Compound & Symmetry & Theory & Mean Bader charge (Ta) [e] & Mean Bader charge (V) [e] & Mean Bader charge (Ru) [e] \\
\hline
Ta$_4$VRu$_3$ intermetallic & #123 & r²SCAN & 0.91 & 0.37 & -1.34 \\